First-principles data

r2SCAN+rVV10//rev-vdW-DF2 predicts that the dissociation of adsorbed HCOOH into adsorbed HCOO and H on Ir(111) (remark: not checked against measurements) has a reaction energy at infinite separation of the adsorbed species of -0.78 eV.
RPBE//rev-vdW-DF2 gives cyclo[CCCH(O)CHCH]_ad + O_ad → cyclo[CCCCH(O)CH]_ad + OH_ad on the (10-15) surface of Ru (remark: not checked against measurements) a reaction energy at infinite separation of the adsorbed species of 0.44 eV.
optB88-vdW//rev-vdW-DF2 predicts that CNH* → NH* + C* on W(110) (remark: not checked against measurements) has a reaction energy at infinite separation of the adsorbed species of -1.25 eV.
r2SCAN+rVV10 predicts that the reaction O-H* + O-Hf(OH)3* → (O)2Hf(OH)2* + H2O (condensation; following O-H* + HfCl4 → O-HfCl3* + HCl and then O-HfCl3* + H2O → O-HfCl2(OH)* + HCl and then O-HfCl2(OH)* + H2O → O-HfCl(OH)2* + HCl and then O-HfCl(OH)2* + H2O → O-Hf(OH)3* + HCl; the grafted Hf is bonded to two O and one OH of the surface) on hydroxylated (-111) surface of monoclinic HfO2, bearing 2.3 terminal and 2.3 bridging OH groups per square nanometre (lateral cell area of 1.31 nm²) (remark: not checked against measurements) has a ΔE to the non-interacting products (reaction energy) of 2.06 eV, a reaction energy, final state = products on the surface before desorption of 0.80 eV and a desorption energy E_des (gaseous product) of 1.26 eV.
RPBE//rev-vdW-DF2 gives Hacac* → acac* + H* on the Cu(111) surface (Hacac: acetylacetone (enol), acac: acetylacetonate) (remark: not checked against measurements) a reaction energy at infinite separation of the adsorbed species of 0.43 eV.
rev-vdW-DF2 gives the surface reaction SiHCl2(a) → SiHCl(a) + Cl(a) on the Si termination of HfSi(210) (unit cell axes b < c < a) (remark: not checked against measurements) a reaction energy at infinite separation of the adsorbed species of -0.30 eV.
r2SCAN+rVV10//rev-vdW-DF2 gives the reaction Me-amd* → CH3NC(CH3)NCH2* + H* on Al/Ni-terminated NiAl(110) (Me-amd: N,N'-dimethylacetamidinate) (remark: not checked against measurements) a reaction energy at infinite separation of the adsorbed species of 0.05 eV.
r2SCAN+rVV10 predicts that the reaction Mo(CO)6 → MoC6O6(NH2)* (in which the surface's Si-N bond parts, with what it took from the surface in brackets) at a full inhibitor layer of acetylacetone (enol) (bound by Hacac + NH2* → C5H7O2* + NH3; 3.4 per nm²), less one molecule per cell, on amorphous Si3N4 with surface densities of 4.3 NH2 and 4.3 NH per nm² (slab cell with a surface area of 1.16 nm²) (remark: not checked against measurements; its edge-sharing tetrahedra may be unusually reactive; one patch of a glass that a learned potential made; the slab has a lower form) has a reaction energy with the products still adsorbed, referenced to the separated reactants of 0.11 eV.
r2SCAN+rVV10 predicts that the reaction [C4H10O2Si]H* + MoCl5 → [C4H10O2Si]MoCl4* + HCl at a full inhibitor layer of butyltrihydroxysilane (bound by Si(nBu)(OH)3 + H* → SiC4H11O2* + H2O; 2.8 per nm²) on amorphous SiO2 film surface with an areal OH density of 4.1/nm² (slab cell with a surface area of 1.45 nm²) (remark: not checked against measurements; one patch of a glass that a learned potential made; the slab has a lower form) has a reaction energy with the products still adsorbed, referenced to the separated reactants of -0.56 eV.
r2SCAN+rVV10//rev-vdW-DF2 predicts that the surface reaction TaHF4* + H* → TaF4* + H2* on the Al-terminated Al3Ta(110) surface (remark: this method puts whole depositions too far uphill) has a reaction energy at infinite separation of the adsorbed species of 0.22 eV.
r2SCAN+rVV10//rev-vdW-DF2 predicts that N(CH3)2 transfer from Al(N(CH3)2)3Cl* to the Al-terminated Al3Ti(110) surface to give Al(N(CH3)2)2Cl* and N(CH3)2* (remark: this method puts whole depositions too far uphill) has a reaction energy at infinite separation of the adsorbed species of -0.99 eV.
r2SCAN+rVV10//rev-vdW-DF2 gives the elementary step *BO → *B + *O on the Al-terminated (001) surface of θ-phase CuAl2 (remark: not checked against measurements) a reaction energy at infinite separation of the adsorbed species of -0.74 eV.
rev-vdW-DF2//r2SCAN+rVV10 predicts that the reaction MoCl5 → MoCl4* + Cl* at a full inhibitor layer of diethyl sulfide (bound by Et2S → C2H5S* + C2H5*; 2.6 per nm²), less one molecule per cell, on bare Mo(110) surface (slab cell with a surface area of 1.54 nm²) (remark: not checked against measurements; its electronic state is in doubt; the inhibitors move aside, over an unknown barrier; the reference layer relaxed to a lower form) has a reaction energy with the products still adsorbed, referenced to the separated reactants of -6.13 eV.
r2SCAN+rVV10 predicts that the reaction H* + H* → H2(g) (recombinative desorption) at the two atoms of one dimer (Si-H and Si-H) on H-covered Ge(001)-2×1, with its top layer of Si (lateral cell area of 2.56 nm²) (remark: not checked against measurements) has a ΔE to the non-interacting products (reaction energy) of 2.15 eV, a reaction energy, final state = products on the surface before desorption of 2.11 eV and a desorption energy E_des (gaseous product) of 0.04 eV.
rev-vdW-DF2//r2SCAN+rVV10 predicts that the reaction SiH2(g) → SiH2* (addition to dangling bonds; the Si atom bridges the two sites) at the two atoms of the upper terrace's last dimer (bare Si and bare Si) on clean 2×1-reconstructed Si(001) surface containing rebonded SB steps (lateral cell area of 4.73 nm²) (remark: not checked against measurements; a structure isn't fully relaxed; the steps were kept buckled, though a level form with spins is lower in some methods) has an energy of reaction, from isolated reactants to product of -3.29 eV.
RPBE//rev-vdW-DF2 predicts that the reaction CH3CH(C)NC(CH3)NCH(CH)CH3* → CH3CH(CH)NC(CH3)N* + CH3CHC* on Co(0001) (remark: not checked against measurements) has a reaction energy at infinite separation of the adsorbed species of -0.53 eV.
rev-vdW-DF2 predicts that the elementary step RhCl(CO)* + * → RhCl* + CO* on Rh(111) (remark: this method puts whole depositions too far uphill) has a reaction energy at infinite separation of the adsorbed species of 0.47 eV.
RPBE//r2SCAN+rVV10 gives the reaction SiMe3* → SiMe2* + Me* (further dissociation; following SiMe3(NMe2) → SiMe3* + NMe2*; the grafted Si is bonded to one Pt of the surface) on bare Pt(111) (1.07 nm² cell) (remark: not checked against measurements; its electronic state is in doubt; the initial surface has a lower form) a reaction energy of 0.32 eV and an energy of reaction to the product, lowest-energy site found of -0.37 eV.
optB88-vdW//rev-vdW-DF2 predicts that the reaction Al(CH3)2Br* → Al(CH3)Br* + CH3* on Al-terminated γ-TiAl(110) (remark: this method puts whole depositions too far uphill) has a reaction energy at infinite separation of the adsorbed species of -0.03 eV.
optB88-vdW//rev-vdW-DF2 predicts that the reaction dmap* → CH3N(CH3)CH2C(CH3)O* + H* on Ni/Si-terminated NiSi(111) (dmap: 1-dimethylamino-2-propoxide) (remark: not checked against measurements) has a reaction energy at infinite separation of the adsorbed species of -0.29 eV.
r2SCAN+rVV10 predicts that the reaction [C2H5O]* + Hf(NMe2)4 → NMe2* + [C2H5O]Hf(NMe2)3 (Hf(NMe2)4 = tetrakis(dimethylamido)hafnium) at a full inhibitor layer of ethanol (bound by EtOH + OH* → C2H5O* + H2O; 5.4 per nm²) on amorphous Al2O3 film surface with an areal OH density of 7.2/nm² (slab cell with a surface area of 1.11 nm²) (remark: not checked against measurements; one patch of a glass that a learned potential made; the separated products may be too high; the slab has a lower form) has a reaction energy between isolated reactants and isolated products of 1.04 eV.
RPBE//rev-vdW-DF2 gives the reaction Ti(CH3)Cl3* + SiCl3* → Ti(CH3)Cl2* + SiCl4* on Si-terminated C54-TiSi2(111) (remark: this method puts whole depositions too far uphill; a pose that displaces a surface atom is lower) a reaction energy at infinite separation of the adsorbed species of 0.74 eV.
r2SCAN+rVV10//rev-vdW-DF2 predicts that SiHF2_ad → SiF2_ad + H_ad on PtSi (011) (Si-terminated, axes b < a < c) (remark: not checked against measurements) has a reaction energy at infinite separation of the adsorbed species of -0.38 eV.
r2SCAN+rVV10//rev-vdW-DF2 gives CH3NH2* → CH3* + NH2* on Al/Co-terminated CoAl(110) (remark: not checked against measurements; the slab's lower magnetic state isn't used) a reaction energy at infinite separation of the adsorbed species of -0.56 eV.